At the a photodiode's simulation (drift-diffusion, with HSE06's gap and AMSET on r2SCAN's bands) level, CuAlS2 [R-3m] shows a photodiode 3 dB bandwidth of 9.24 GHz, a bandwidth × quantum efficiency of 9.24 GHz, a saturation photocurrent density of 475.8 A/cm² and a quantum efficiency under 355 nm illumination of 100 %. According to a photodiode's simulation (drift-diffusion, with HSE06's gap and AMSET on r2SCAN's bands), Rb4In2S5 [P-1] has a photodiode 3 dB bandwidth of 0.58 GHz, a bandwidth × quantum efficiency of 0.57 GHz, a saturation photocurrent density of 12.4 A/cm² and a quantum efficiency under 355 nm illumination of 98 %. At the a photodiode's simulation (drift-diffusion, with HSE06's gap and AMSET on r2SCAN's bands) level, YInSe3 [Pnma, orthorhombic] (wavelength: 670, thickness: 2000, diameter: 20, bias: 3, gap: HSE06, bands: semilocal) shows a photodiode 3 dB bandwidth of 1.88 GHz, a quantum efficiency under 670 nm illumination of 100 %, a bandwidth × quantum efficiency of 1.88 GHz and a saturation photocurrent density of 314.1 A/cm². According to a photodiode's simulation (drift-diffusion, with HSE06's gap and AMSET on r2SCAN's bands), hexagonal YGaO3 [P63cm, hexagonal] has a photodiode 3 dB bandwidth of 20.71 GHz, a bandwidth × quantum efficiency of 20.71 GHz, a saturation photocurrent density of 3476.0 A/cm² and a quantum efficiency under 213 nm illumination of 100 %. According to a photodiode's simulation (drift-diffusion, with HSE06's gap and AMSET on r2SCAN's bands), MgAl2O4 spinel (remark: for evenly absorbed light, since the calculation absorbs none) has a photodiode 3 dB bandwidth of 1.80 GHz and a saturation photocurrent density of 393.1 A/cm².